Computed values

Within r2SCAN, Mo2Ta5Ti5 (C2/m, no. 12) is found to have an absorption of a small sphere in water (400 to 700 nm) of 15 μm²/μm³ and an absorption of a small sphere in water (700 to 1350 nm) of 4.2 μm²/μm³.